First-principles data

Calculations on the etch step (*O)SiF2(CH3) + HF(g) + NH3(g) → *OH + NH3(g) + SiF3(CH3)(g) (HF breaking the last Si-O back bond, with NH3 as the proton's relay) on α-cristobalite SiO2(101) slab terminated by 4.9 single Si–OH groups per nm² of surface (in-plane cell area of 1.63 nm²) with RPBE//r²SCAN+rVV10 (remark: r2SCAN+rVV10 missed its lab check on barriers; a barrierless path may exist; a higher saddle may lie on the way; a proton is already shared or passed in the adsorbed state; the saddle covers only a later part of the step) yield an E_act (adsorbed reactants → TS) of 0.80 eV and an overall activation energy (maximum energy rise from any state to any later state, desorption included) of 0.80 eV. With HSE, we obtain for Zn on Si's site in 3C-SiC in F-43m (3C polytype, charge -1, spin 1/2, about C3v symmetry, nucleus: Si with 4 C at 1.88 to 1.89 Å, 3.43 Å from the atom with the most spin, mean of 3 alike) (remark: the isotropic part lacks core polarization) a ²⁹Si Fermi contact term of 3.29 MHz and an axial spin-dipolar term b of the ²⁹Si A-tensor (A∥ = a_iso + 2b) of -0.30 MHz. Calculations on the magnesium-beryllium pair (Mg_B–Be_B) in c-BN (charge -1, spin 1/2, about Cs symmetry, nucleus: Be with 4 N at 1.64 to 1.67 Å, part of the defect, 1.64 Å from the atom with the most spin) with r²SCAN on HSE06 geometries yield a ⁹Be Fermi contact parameter of 5.22 MHz, an axial hyperfine constant (A∥ − a_iso)/2 of the ⁹Be nucleus of -0.79 MHz, a beryllium-9 nuclear quadrupole coupling constant (NQCC) of 0.58 MHz and a Voronoi spin population of the atom of 0.002 electrons. With r²SCAN, we obtain for an In atom (bonded to 5 O; 3.51 Å from the defect) at interstitial H (charge -1; as a hydroxyl; nearest metals Zn at 2.3 Å, Zn at 2.3 Å, Zn at 2.5 Å, Zn at 2.6 Å and Zn at 2.8 Å) in amorphous InGaZnO_x (In/Ga/Zn molar ratio 2/1/3) (remark: not checked against measurements; a learned potential made the glass; metals trap two of the electrons, and in HSE06 such forms are almost never as stable as charge +1; includes a lasting rearrangement of the glass; without the cell's charged background, about 0.2 eV higher per unit of positive charge; with the core hole its sign may differ) an In 1s BE shift (initial state only) vs. mean In BE of the defect-free film of -0.10 eV and a defect-induced initial-state shift in the In 1s binding energy of the same atom of 0.00 eV. Calculations on an ordered monolayer of the carboxylic acid C13H10O2 (R-COOH → RCOO* + H*, R = biphenyl-4-yl, H* on a surface anion) on unfunctionalized GaN(10-10) (4.06 molecules/nm², 2 per cell) with BEEF-vdW on rev-vdW-DF2 geometries (remark: this kind of calculation missed its lab check; such changes were mostly too negative) yield a WF shift vs. uncoated substrate (flat-band vacuum-level step) of -1.20 eV. With LDA, we obtain for an antiparallel bilayer of GaSe-type AlSe on HfSe2 sliding from AbC AccA to AbC BaaB stacking (sites lettered from the bottom, anions in capitals, strained to a common lattice) (remark: not checked against measurements; the LDA lacks long-range dispersion) an interlayer binding energy (in AbC AccA stacking) of 10.98 meV/Å². With rev-vdW-DF2, we obtain for Rh in place of one Si atom in the top plane of the Si/Ti-terminated TiSi(210) surface (axes b < c < a) a height of Rh relative to the top atomic plane of the clean surface of 0.14 Å, an off-site relaxation distance of rhodium of 0.14 Å, a shortest Rh–Si distance of 2.47 Å, a shortest Rh–Ti distance of 2.49 Å, a Bader charge of the rhodium atom of -1.26 e and a maximum host-atom displacement of 0.10 Å. With HSE, we obtain for Si on Hf's site next to interstitial Li in monoclinic HfO2 in P21/c (charge 0, spin 1/2, about C1 symmetry, nucleus: O with 1 Si at 1.64 Å and 2 Hf at 2.10 to 2.18 Å, 1.64 Å from the atom with the most spin) (remark: this charge is never the stable one) an isotropic part of the ¹⁷O hyperfine tensor of -41.2 MHz, an electron–nuclear dipolar coupling constant T for ¹⁷O (A∥ = A_iso + 2T) of -9.50 MHz, a ¹⁷O quadrupolar coupling constant C_Q of -2.88 MHz, a quadrupole asymmetry parameter of 0.67, a Voronoi spin population of the atom of 0.053 electrons and a spin-up minus spin-down s occupation in the atom's PAW sphere of 0.005 electrons. With HSE, we obtain for K adsorbed on free-standing single-layer GaSe (remark: a carrier spreads over the cell; such sites, shapes and spins missed their lab check) a M_tot (spin only, q = 0) of 1 Bohr magnetons, a separation between the K atom and its closest neighbour, Se, for q = 0 of 3.30 Å, a Δz of K above the outermost atomic plane (q = 0) of 2.45 Å and an atomic charge of K by Bader partitioning, total charge 0 of 0.88 e. Calculations on a surface In atom (bonded to 5 O; 1.4 Å below the adsorbate-free surface's top heavy atom) beside reacted HCl (split into Cl (on In) and H (on O)) on hydroxylated cubic bixbyite In2O3(111) (3.4 bridging OH/nm²) (adsorbed at a surface density of 0.56 × 10¹⁴ per cm²) with PBEsol ΔSCF on r²SCAN+rVV10 geometries (remark: its lab check passed, but had no case like this; other products may be lower) yield a binding energy offset of the indium 3d5/2 photoemission peak from the substrate's own peak of 0.32 eV. With DD-RSH-CAM, we obtain for a substitutional lanthanum impurity at the zirconium site in m-ZrO2 (remark: less sure for a partly filled d or f shell; this method missed its lab check) a (+1/-1) thermodynamic transition level above the valence band edge of 1.73 eV. With r²SCAN, we obtain for the vacancy-nitrogen pair (V_Al–N_i) in orthorhombic Al3Ni in Pnma (Al vacancy at Wyckoff 8d) (remark: only metastable, as the same atoms are lower as a pair) a defect relaxation volume (192-site supercell) of 1.0 Å³, a minimum interatomic distance between the defect atom and Al of 1.85 Å, a N–vacancy-centre distance of 2.52 Å and a Q_Bader(N), defect atom of -2.43 e. With HSE, we obtain for the zirconium-nitrogen pair (Zr_La–N_O) in A-La2O3 (minimum-energy configuration at every charge state) (remark: its two charges lie on unlike sites or axes; not checked against measurements) a (+3/0) thermodynamic transition level above the valence band edge of 2.05 eV. Calculations on P42/mnm SnO2 containing 5.7×10²⁰ As atoms/cm³ in place of 2.08% of the Sn atoms (periodically repeated neutral dopants, lattice constants fixed at the undoped r2SCAN values, no SOC) with TASK on r²SCAN geometries (remark: not checked against measurements) yield a Fermi level referenced to the CBM in the charged, jellium-compensated undoped cell with as many conduction electrons of 0.829 eV. With r²SCAN+rVV10, we obtain for the band of the antisymmetric C-H stretch of CH3 bonded to C (2 modes per cell) at the reacting site after the step N-H* + Ru(EtCp)(dmpd) → N-Ru(EtCp)* + Hdmpd (dmpd = 2,4-dimethylpentadienyl) on β-Si3N4(0001) with 6.0 NH2 and 6.0 NH per nm² (1.5 nm² cell) (remark: the product may have lower forms) a d_avg of the bonds involved in the stretching mode of 1.094 Å and a Cartesian harmonic force constant k coupling the two atoms along their bond of 29.7 eV/Å². With RPBE, we obtain for B migration along the hcp Ru (10-13)[1-210] symmetric tilt GB (remark: the same calculation in r2SCAN missed its lab check) a segregation energy from the energetically most favorable site in bulk ruthenium (negative if exothermic) of -1.81 eV. With r²SCAN, we obtain for heavily doped InP (F-43m) with 1.56% substitution of P by Sn ([Sn] = 3.1×10²⁰ cm⁻³) (neutral dopants in a periodic supercell, lattice constants fixed at the undoped r2SCAN+rVV10 values, without SOC) (remark: not checked against measurements; its carriers are neither clearly free nor bound) a ΔE_CBM (doped minus undoped, host cores aligned) of 0.034 eV, a fraction of spectral weight preserved at the conduction band edge of 98 %, a percentage contribution of tin to the conduction band minimum (CBM) of 0.3 % and an exchange splitting of the conduction band minimum (minority minus majority spin) of 0.003 eV. With BEEF-vdW on rev-vdW-DF2 geometries, we obtain for an ordered monolayer of the silanetriol C12H28O3Si (O-H* + R-Si(OH)3 → O-Si(OH)2R* + H2O, R = dodecyl) on Si(111), with one OH on each top Si atom (3.13 molecules/nm², 2 per cell) (remark: not checked against measurements; the silanes aren't cross-linked) an energy change per molecule on reaction of the gas with the uncoated surface (negative if energy is released) of -1.27 eV. With HSE06-D3(BJ) on r²SCAN+rVV10 geometries, we obtain for monolayer GaSe on a polar monolayer of α-In2Se3-type In2Te3 (2×2 on √3×√3 cells, rotated by 30°, the polar layer strained to fit, the polar layer's dipole away from GaSe, which lies on its sixfold side) (remark: not checked against measurements) a step in the planar-averaged electrostatic potential, upper vacuum minus lower of -0.954 V. With r²SCAN, we obtain for a Ga atom (bonded to 4 O at 1.80 to 1.88 Å) in a-In-Ga-O (cation ratio In:Ga = 2:1) (pristine structure from quench run 3) (remark: such values missed their lab check; a learned potential made the glass) a ⁷¹Ga quadrupolar coupling constant C_Q of 22.2 MHz and a η (EFG) of 0.65. With r²SCAN, we obtain for Ge dangling bond with three Ge back-bonds in the presence of added OH, near the GeO2/Ge(001) interface (Ge side of interface 2, d = 1.5 Å) (remark: one site in one model; the site was built around H, so may be tight; a lower structure may be missing; not checked against measurements) a ΔE_pass vs. O2 and H2 molecules, Fermi level at the Ge midgap (exothermic < 0) of -3.00 eV and an energy of passivation by H2O with elimination of 1/2 H2 (E_F midway between the Ge VBM and CBM, negative if exothermic) of -0.51 eV. Calculations on planar-constrained hexagonal h-AlN with 16.7% of the cations replaced by Ca and 16.7% by Zr (in-plane lattice fixed to that of wurtzite (0001) at -2% biaxial strain, one Al32Ca8Zr8N48 special quasirandom structure) with GGA-PBEsol (remark: not checked against measurements) yield an a-axis lattice parameter of 3.244 Å and a unit-cell parameter c of 4.767 Å. With harmonic transition-state theory on r²SCAN+rVV10//rev-vdW-DF2, we obtain for the surface reaction Ir(CH2CHCH2)(CO)3_ads → Ir(CH2CHCH)(CO)3_ads + H_ads on Ir(211) with 5.5 × 10¹⁴ cm⁻² of preadsorbed H (A = 1.82 nm²) (remark: the same calculation in rev-vdW-DF2 missed its lab check on clean surfaces' barriers; may be too fast, as any rise to the separated fragments isn't counted) a log10 of the reactive uptake coefficient at 300 °C, excluding site blocking by the layer of 0.0. Calculations on heavily doped InSb (F-43m) with 3.12% substitution of Sb by Si ([Si] = 4.5×10²⁰ cm⁻³) (neutral dopants in a periodic supercell, lattice constants fixed at the undoped r2SCAN+rVV10 values, without SOC) with TASK on r²SCAN geometries (remark: not checked against measurements) yield an E_V − E_F (undoped host with the same number of holes in jellium) of 0.210 eV. With HISS + one-dimensional multiphonon theory with HSE06 coupling, we obtain for a vacancy of O next to a vacancy of Zr in HfZrO4 in Pc (on the O site with 2 Hf + 1 Zr neighbours at a mean 2.11 Å, net spin 1 μB at charge +1 and 0 μB at charge 0, in a metastable form at charge 0) (remark: the host also self-traps holes; from an extrapolated curve; near or past the s-wave limit, so it only shows fast capture; such values missed their lab check badly, and real capture can be far faster) a direct MPE hole capture cross section at 300 K (initial charge 0) of 1.3e-14 cm². With r²SCAN, we obtain for an O atom (bonded to 2 In and 2 Zn; 2.48 Å from the defect) at an O vacancy holding two H (charge +2; as one H on metal and a hydroxyl; the missing O was bonded to 2 In and 2 Zn; nearest metals In at 2.1 Å, Zn at 2.1 Å, Zn at 2.4 Å, In at 2.8 Å and Zn at 3.0 Å) in amorphous In-Zn oxide (In:Zn = 1:2) (remark: such values missed their lab check; a learned potential made the glass) a NQCC C_Q for ¹⁷O of 1.60 MHz and a η (EFG) of 0.73. With harmonic transition-state theory on RPBE//rev-vdW-DF2, we obtain for Cl elimination from adsorbed SiHCl3 to adsorbed SiHCl2 on Si-terminated IrSi(011) (lattice axes b < a < c) carrying 5.1 F/nm² (A = 1.57 nm²) (remark: the saddle has no imaginary mode on a rigid slab; the saddle is mainly another motion than the bond's breaking) a log₁₀(k_−1/s⁻¹), reverse step, per site with θ = 1 for each reacting adsorbate, T = 300 °C of 0.7 and a log10 of the reactive uptake coefficient at 300 °C, excluding site blocking by the layer of -23.4. Calculations on extra O atom at an interstitial site near the amorphous HfO2/amorphous InGaZn4O7 interface (depth of 1.0 Å in amorphous InGaZn4O7 from interface 2, 2 O neighbor(s) in charge state +2, 2 Hf and 1 Zn neighbor(s) in charge state -2, E_F = E_VBM of a-InGaZn4O7, referenced to molecular O2) with HSE (remark: one site in one model; not checked against measurements) yield a defect formation energy in charge state +2 of -1.36 eV and a defect formation energy in charge state +1 of 0.10 eV. With HSE06 on r²SCAN geometries, we obtain for an O atom (bonded to 1 Ga and 2 Zn at 1.84 to 1.97 Å) in amorphous InGaZnO_x (In/Ga/Zn molar ratio 1/3/6) (pristine structure from quench run 6) (remark: such values missed their lab check; a learned potential made the glass) a NQCC C_Q for ¹⁷O of 5.41 MHz. With optB86b-vdW on r²SCAN geometries, we obtain for a substitutional iridium impurity at the tantalum site in hexagonal Ta2AlC in P63/mmc (remark: not checked against measurements) a heat of solution of iridium (references: bulk Ir and bulk Ta) of 1.95 eV. Calculations on the reaction O-Sn(tBu)(NMe2)2* + H2O → O-Sn(tBu)(NMe2)(OH)* + HNMe2 (co-reactant's ligand exchange; following O-H* + Sn(tBu)(NMe2)3 → O-Sn(tBu)(NMe2)2* + HNMe2; the grafted Sn is bonded to one O and one OH of the surface) on hydroxylated β-Ga2O3(010) with 5.8 terminal and 5.8 bridging OH/nm² (surface supercell of 1.37 nm²) with rev-vdW-DF2//r²SCAN+rVV10 (remark: not checked against measurements) yield a binding energy before reaction (negative if bound) of -0.68 eV, an energy of reaction between isolated reactants and isolated products of 0.11 eV, a reaction energy from separated reactants to separated products, best site found of -0.53 eV, a reaction energy to the adsorbed product state, referenced to the separated reactants, before desorption of -0.14 eV and a desorption energy of the volatile product of 0.26 eV. Calculations on a Ga atom (with a share of the trapped electrons; neighbours O at 1.85, 1.87 and 2.02 Å; nearest metal Ga at 2.55 Å; 1.7 Å from the defect) at an O vacancy (charge 0; the missing O was bonded to 2 Ga and 1 Zn; nearest metals Ga at 1.5 Å, Ga at 1.7 Å, Ga at 3.5 Å, Ga at 3.6 Å and Zn at 3.6 Å) in a-Ga-Zn-O (cation ratio Ga:Zn = 1:1) with HSE06 on r²SCAN geometries (remark: such values missed their lab check; a learned potential made the glass; includes a lasting rearrangement of the glass) yield a ⁷¹Ga quadrupolar coupling constant C_Q of 20.8 MHz and a η (EFG) of 0.54.